{"compound": "ion-pair production in the gas phase (e + TaCl4Br → TaCl3Br⁺ + Cl⁻ + e)", "method": "r2SCAN-D4//ωB97X-D3(BJ)", "remark": "not checked against measurements", "thermodynamic threshold energy at 0 K [eV]": 7.13}
{"compound": "one Zn atom on free-standing monolayer 1H-WS2 with two neighbouring S vacancies in the upper face", "system": "where it lands from below", "method": "r2SCAN+rVV10", "remark": "this method missed its lab check", "height relative to the layer mid-plane (negative below) [Å]": -4.37}
{"compound": "amorphous SiO2 with 4.1 OH/nm²", "system": "reaction O-[C4H12NSi]* + HfCp2Cl2 → O-Hf(C5H5)2Cl* + [C4H12NSi]Cl (HfCp2Cl2 = dichlorobis(cyclopentadienyl)hafnium) at a full inhibitor layer of bis(dimethylamino)dimethylsilane (bound by SiMe2(NMe2)2 + H* → SiC4H12N* + C2H7N; 2.1 per nm²), less one molecule per cell,, 1.45 nm² cell, gas at 10 Pa", "method": "transition-state theory on optB88-vdW//r2SCAN+rVV10", "remark": "not checked against measurements; a spectator ligand has slipped on or left its metal; one patch of a glass that a learned potential made; the reference layer relaxed to a lower form; the slab has a lower form; with estimated vibrations", "log₁₀ of the net reaction rate per surface site (s⁻¹) at 150 °C, side reactions ignored": -23.4, "log₁₀ of the net reaction rate per surface site (s⁻¹) at 250 °C, side reactions ignored": -19.4, "log₁₀ of the net reaction rate per surface site (s⁻¹) at 350 °C, side reactions ignored": -16.6}
{"compound": "2H-molybdenum ditelluride", "space_group": "P63/mmc, no. 194", "system": "P_Mo center", "method": "DD-RSH-CAM", "remark": "this method missed its lab check", "charge-state transition level (1+/0) referenced to the VBM [eV]": 0.18, "charge-state transition level (1+/0) under the CBM [eV]": 0.96, "charge-state transition level (0/1-) referenced to the VBM [eV]": 0.63, "charge-state transition level (0/1-) under the CBM [eV]": 0.51}
{"compound": "amorphous oxide of In and Zn in the atomic ratio 1:2", "system": "In atom (with a share of the trapped electrons; neighbours O at 2.12, 2.13, 2.25, 2.40 and 2.57 Å; nearest metal Zn at 2.68 Å; 3.93 Å from the defect) at interstitial H (charge -1; as a hydroxyl; nearest metals Zn at 2.4 Å, In at 2.4 Å, In at 2.8 Å, Zn at 3.0 Å and In at 3.0 Å)", "method": "r2SCAN ΔSCF", "remark": "not checked against measurements; a learned potential made the glass; it may ionize in a larger cell; metals trap two of the electrons, and in HSE06 such forms are almost never as stable as charge +1; without the cell's charged background, about 0.2 eV higher per unit of positive charge", "indium 3d core-level binding energy minus its mean value in the film without defects [eV]": -0.21}
{"compound": "Au_6 on O-terminated TiN(111), O filling every site of the next N layer", "system": "lowest form found, unreacted with the surface", "method": "RPBE", "remark": "the same calculation in r2SCAN+rVV10 missed its lab check; a larger cell may hold a lower, longer shape; an idealized termination", "formation energy per atom with respect to bulk metal [eV]": 0.78, "binding energy per atom relative to free atoms (positive = bound) [eV]": 1.67}
{"compound": "Sc2Ir5SiB2", "space_group": "P4/mbm", "system": "r2SCAN structure", "method": "LAK + Boltzmann transport with a constant relaxation time", "remark": "the same calculation in r2SCAN missed its lab check on Hall coefficients for a constant mean free path; so anisotropic that a polycrystal's value can lie far from the mean", "weak-field ordinary Hall coefficient at 295 K with the magnetic field along the a axis [×10⁻¹⁰ m³/C]": -2.27, "low-field ordinary Hall coefficient RH at 295 K for B ∥ c [×10⁻¹⁰ m³/C]": -26.4, "directional mean of the ordinary Hall coefficient for ωcτ ≪ 1 at 295 K (RH < 0 for electrons) [×10⁻¹⁰ m³/C]": -10.3}
{"compound": "In-Ga-Zn oxide (amorphous, 3:1:2 metal atomic ratio)", "system": "Zn atom (bonded to 5 O at 1.90 to 2.35 Å), defect-free, quenched sample 3", "method": "r²SCAN", "remark": "such values missed their lab check; a learned potential made the glass", "zinc-67 quadrupolar coupling C_Q [MHz]": -27.5, "electric field gradient asymmetry parameter": 0.28}
{"compound": "P_S in free-standing monolayer penta-PdS2", "method": "rev-vdW-DF2", "remark": "not checked against measurements", "formation energy when neutral (from black P and α-S) [eV]": 0.56}
{"compound": "clean ruthenium (0001) surface", "system": "reaction Ru(PhEt)(Et-chd) → Ru(PhEt)* + Et-chd* (Ru(PhEt)(Et-chd) = (1-ethyl-1,4-cyclohexadiene)(ethylbenzene)ruthenium) at a full inhibitor layer of butylphosphonic acid (bound by BuPO3H2 → PC4H10O3* + ½ H2; 5.7 per nm²), 1.57 nm² cell, gas at 10 Pa", "method": "transition-state theory on r2SCAN+rVV10", "remark": "not checked against measurements; a surface atom is drawn up, over an unknown barrier; crowded by its periodic images; from a constrained structure, not a true saddle; its electronic state is in doubt; the final products' energy is unknown; the reference layer relaxed to a lower form; with estimated vibrations", "log₁₀ of the net reaction rate per surface site (s⁻¹) at 150 °C, side reactions ignored": -80.9, "log₁₀ of the net reaction rate per surface site (s⁻¹) at 250 °C, side reactions ignored": -65.5, "log₁₀ of the net reaction rate per surface site (s⁻¹) at 350 °C, side reactions ignored": -55.0}
{"compound": "amorphous oxide of In and Zn in the atomic ratio 5:1", "system": "O atom (bonded to 3 In and 1 Zn; 3.12 Å from the defect) at an O vacancy holding two H (charge +2; as one H on metal and a hydroxyl; the missing O was bonded to 4 In and 1 Zn; nearest metals Zn at 2.0 Å, In at 2.3 Å, In at 2.6 Å, In at 2.7 Å and In at 2.8 Å)", "method": "LAK on r2SCAN geometries", "remark": "such values missed their lab check; a learned potential made the glass", "¹⁷O quadrupolar coupling constant C_Q [MHz]": 1.61}
{"compound": "tetragonal perovskite PTO", "system": "Ta_Ti center", "method": "HSE06", "remark": "this method missed its lab check on levels", "zero-phonon line (ZPL) for hole capture at q = 0 [eV]": 2.76, "reorganization energy for hole capture by the q = 0 defect [eV]": 0.84, "average vibrational quantum for hole capture by a center of charge 0 [meV]": 78, "lower bound on the Huang–Rhys factor S for hole capture in charge state 0": 10.8, "classical energy barrier for hole capture by multiphonon emission at charge 0 [eV]": 1.10, "Eem (radiative h⁺ capture, initial charge 0) [eV]": 1.92}
{"compound": "gaseous InMe2(hfac)⁺", "system": "doublet, cation of: (hexafluoroacetylacetonato)dimethylindium", "method": "ωB97X-D3(BJ)", "ZPE correction [eV]": 3.748}
{"compound": "GeO2 (amorphous)", "system": "reaction Ge-O + H2O → Ge-OH + H-O of one molecule with one Ge-O bond, at one 1.76 Å bond picked as typical, with the attacked Ge bonded to 4 O, and the leaving O to 2 Ge at an angle of 126° to the bond", "method": "rev-vdW-DF2 on r2SCAN+rVV10 geometries", "remark": "the same calculation in r2SCAN+rVV10 missed its lab check on reaction energies; a learned potential made the glass; other bonds change too", "reaction energy relative to the gas-phase molecule and the pristine glass (negative = exothermic) [eV]": 0.07}
{"compound": "Si dangling-bond defect of the Si_2O≡Si type near the interface of SiO2 on Si(001)", "system": "1.2 Å into the Si from interface 1, total charge 0, reaction: Si-H + H′2 → Si-H′ + HH′", "method": "r2SCAN + transition-state theory with a kT/h prefactor", "remark": "one path at one site in one model; the same calculation in HSE06 missed its lab check", "log10(k_forward [s⁻¹]), ZPE included, at 125 °C": -13.6, "log10(k_forward [s⁻¹]), ZPE included, at 400 °C": -2.6, "log10 k_−1 (k_−1 in s⁻¹, reverse step, ZPE-corrected) at 125 °C": -4.7, "log10 k_−1 (k_−1 in s⁻¹, reverse step, ZPE-corrected) at 400 °C": 2.7}
{"compound": "isolated neutral Cs–Re atom pair", "system": "lowest electronic state found, spin-unrestricted", "method": "scalar-relativistic r2SCAN", "⟨S²⟩ at 2.6 Å": 6.07, "⟨S²⟩ at 2.8 Å": 6.08, "⟨S²⟩ at 3 Å": 6.12}
{"compound": "amorphous InGaZnO4", "system": "O atom (bonded to 1 In, 1 Ga and 1 Zn; 3.18 Å from the defect) at interstitial H (charge -1; as H on metal; nearest metals Zn at 1.6 Å, In at 1.9 Å, Zn at 2.6 Å, Ga at 3.0 Å and In at 3.3 Å)", "method": "r²SCAN", "remark": "such values missed their lab check; a learned potential made the glass; usually not the lowest form at this charge", "¹⁷O quadrupolar coupling constant C_Q [MHz]": 5.05, "electric field gradient asymmetry parameter": 0.51}
{"compound": "In-Ga-Zn oxide (amorphous, 1:1:2 metal atomic ratio)", "system": "Zn atom (bonded to 4 O at 1.92 to 2.00 Å), defect-free, quenched sample 5", "method": "r2SCAN with semicore states", "remark": "such values missed their lab check; a learned potential made the glass", "zinc-67 quadrupolar coupling C_Q [MHz]": 24.3}
{"compound": "clean tungsten (110) surface", "system": "TaCl5 adsorbed on a full inhibitor layer of butanethiol (bound by BuSH → C4H9* + S* + ½ H2; 2.7 per nm²), less one molecule per cell,, 1.48 nm² cell", "method": "transition-state theory on rev-vdW-DF2//r2SCAN+rVV10", "remark": "not checked against measurements; with estimated vibrations", "activation energy of non-dissociative desorption at 400 °C (Arrhenius) [eV]": 2.94, "log10 k_des (k_des in s⁻¹) for desorption of the intact molecule at 250 °C": -10.5, "log10 k_des (k_des in s⁻¹) for desorption of the intact molecule at 400 °C": -4.2, "log10 k_des (k_des in s⁻¹) for desorption of the intact molecule at 550 °C": -0.2}
{"compound": "gas-phase dissociative ionization e⁻ + SnH2Et2 → SnHEt2 + H⁺ + 2 e⁻", "method": "CCSD(T)//ωB97X-D3(BJ)", "remark": "not checked against measurements", "thermodynamic threshold energy at 0 K [eV]": 16.84}
{"compound": "Mn substituting for W at the coincidence interface of tetragonal WSi2(110) with Ti-terminated TiN(111)", "system": "one solute atom per 0.71 nm², matched at 4:9 surface cells, rotated by 0.2°, TiN strained by 1.2% and 0.4%", "method": "RPBE", "remark": "the same calculation in r2SCAN missed its lab check; an idealized interface, with no sites tried inside the TiN; the conductor would break within itself first", "Rice-Wang embrittlement energy per solute atom, signed negative for embrittlers and positive for cohesion enhancers, solute ending up on the TiN fracture surface [eV]": 1.77}
{"compound": "fragmentation of adsorbed Al(CH3)2ClF into Al(CH3)ClF and CH3 adspecies on Al-terminated Al3Ti(110)", "method": "optB88-vdW//rev-vdW-DF2", "remark": "this method puts whole depositions too far uphill", "reaction energy with each species adsorbed separately [eV]": 0.00}
{"compound": "clean Si(001)-(2×1) with a single subsurface Ga dopant atom just under the site", "system": "reaction SiH3CH3(g) → SiH2CH3* + H* (dissociative adsorption) at the two atoms of one dimer (bare Si and bare Si), 2.36 nm² cell", "method": "transition-state theory on r2SCAN+rVV10", "remark": "this method missed its lab check on barriers", "log k (base 10, s⁻¹) referenced to the adsorbed state, T = 800 °C": 10.6, "log k (base 10, s⁻¹) referenced to the adsorbed state, T = 1000 °C": 10.9}
{"compound": "amorphous In-Ga-Zn oxide (In:Ga:Zn = 1:3:6)", "system": "O atom (bonded to 1 In, 1 Ga and 1 Zn; 2.73 Å from the defect) at interstitial H (charge +1; as a hydroxyl; nearest metals Ga at 2.4 Å, Zn at 2.4 Å, Ga at 2.6 Å, In at 2.9 Å and Ga at 3.1 Å)", "method": "r²SCAN", "remark": "such values missed their lab check; a learned potential made the glass", "¹⁷O quadrupolar coupling constant C_Q [MHz]": 5.45, "electric field gradient asymmetry parameter": 0.65}